formula; case; method; remark; result
amorphous InGaZnO4 (cooled at 270 K/ps); "O atom (bonded to 2 In and 1 Ga; 3.80 Å from the defect) at an O vacancy (charge 0; the missing O was bonded to 1 In and 2 Ga; nearest metals Ga at 1.7 Å, In at 2.0 Å, Ga at 2.1 Å, Ga at 3.0 Å and Zn at 3.3 Å)"; r²SCAN; "not checked against measurements; a learned potential made the glass; with the core hole its sign may differ"; "O 1s binding energy shift in the initial-state approximation, relative to the O mean in the pristine film -0.40 eV; initial-state ΔBE(O 1s) vs. the same atom without the defect -0.16 eV"
amorphous In-Ga oxide (In:Ga = 3:1); "O atom (bonded to 4 In; 3.85 Å from the defect) at interstitial H (charge -1; as H on metal; nearest metals In at 1.8 Å, In at 2.0 Å, Ga at 2.8 Å, In at 3.0 Å and Ga at 3.7 Å)"; r²SCAN; "not checked against measurements; a learned potential made the glass; usually not the lowest form at this charge; without the cell's charged background, about 0.2 eV higher per unit of positive charge; with the core hole its sign may differ"; "O 1s binding energy shift in the initial-state approximation, relative to the O mean in the pristine film 0.00 eV; initial-state ΔBE(O 1s) vs. the same atom without the defect -0.09 eV"
a-In-Zn-O (cation ratio In:Zn = 1:1); "O atom (bonded to 1 In and 2 Zn; 3.68 Å from the defect) at interstitial H (charge -1; as a hydroxyl; nearest metals Zn at 2.5 Å, In at 2.6 Å, In at 2.7 Å, Zn at 2.8 Å and In at 2.8 Å)"; r²SCAN; "not checked against measurements; a learned potential made the glass; it may ionize in a larger cell; metals trap two of the electrons, and in HSE06 such forms are almost never as stable as charge +1; includes a lasting rearrangement of the glass; without the cell's charged background, about 0.2 eV higher per unit of positive charge; with the core hole its sign may differ"; "O 1s binding energy shift in the initial-state approximation, relative to the O mean in the pristine film -0.18 eV; initial-state ΔBE(O 1s) vs. the same atom without the defect -0.09 eV"
amorphous In-Zn oxide (In:Zn = 2:1); O vacancy holding one H (charge +1); r²SCAN; "not checked against measurements; a learned potential made the glass; without the cell's charged background, about 0.2 eV higher per unit of positive charge; with the core hole its sign may differ; some sites include a lasting rearrangement of the glass"; "O 1s core-level shift ΔEB in the initial-state approximation, averaged over all O within 4 Å of the defect and referenced to those atoms without the defect (mean value for 6 sites) 0.07 eV; initial-state O 1s ⟨EB(with defect) − EB(without defect)⟩ over the same O atoms within 4 Å of the defect (minimum of 6 sites) -0.06 eV; maximum over 6 defect sites of the mean initial-state O 1s core-level binding-energy shift of O atoms within 4 Å of the defect, relative to the same atoms without the defect 0.12 eV"
a-Ga-Zn-O (cation ratio Ga:Zn = 1:5); "O atom (bonded to 2 Ga and 2 Zn; 3.49 Å from the defect) at an O vacancy (charge 0; the missing O was bonded to 1 Ga and 2 Zn; nearest metals Ga at 1.6 Å, Zn at 1.6 Å, Zn at 1.7 Å, Zn at 3.2 Å and Ga at 3.3 Å)"; r²SCAN; "not checked against measurements; a learned potential made the glass; with the core hole its sign may differ"; "O 1s binding energy shift in the initial-state approximation, relative to the O mean in the pristine film 0.51 eV; initial-state ΔBE(O 1s) vs. the same atom without the defect 0.06 eV"
amorphous In-Ga-Zn oxide (In:Ga:Zn = 1:2:1); "O atom (bonded to 1 In and 2 Ga; 2.78 Å from the defect) at an O vacancy (charge 0; the missing O was bonded to 1 In, 2 Ga and 1 Zn; nearest metals Ga at 1.6 Å, In at 1.7 Å, Ga at 2.5 Å, Zn at 2.6 Å and In at 3.8 Å)"; r²SCAN; "not checked against measurements; a learned potential made the glass; with the core hole its sign may differ"; "O 1s binding energy shift in the initial-state approximation, relative to the O mean in the pristine film -0.41 eV; initial-state ΔBE(O 1s) vs. the same atom without the defect -0.05 eV"
amorphous In-Ga-Zn oxide (In:Ga:Zn = 1:3:6); "O atom (bonded to 2 In and 2 Zn; 3.08 Å from the defect) at an O vacancy (charge +2; the missing O was bonded to 2 In, 1 Ga and 1 Zn; nearest metals In at 2.0 Å, Zn at 2.2 Å, Ga at 2.3 Å, In at 2.7 Å and Zn at 3.3 Å)"; r²SCAN; "not checked against measurements; a learned potential made the glass; includes a lasting rearrangement of the glass; without the cell's charged background, about 0.2 eV higher per unit of positive charge; with the core hole its sign may differ"; "O 1s binding energy shift in the initial-state approximation, relative to the O mean in the pristine film 0.41 eV; initial-state ΔBE(O 1s) vs. the same atom without the defect 0.10 eV"
In2O3 in the amorphous phase; "O atom (bonded to 4 In; 3.43 Å from the defect) at an O vacancy (charge 0; the missing O was bonded to 3 In; nearest metals In at 1.8 Å, In at 1.8 Å, In at 2.5 Å, In at 3.4 Å and In at 3.7 Å)"; r²SCAN; "not checked against measurements; a learned potential made the glass; with the core hole its sign may differ"; "O 1s binding energy shift in the initial-state approximation, relative to the O mean in the pristine film 0.18 eV; initial-state ΔBE(O 1s) vs. the same atom without the defect -0.16 eV"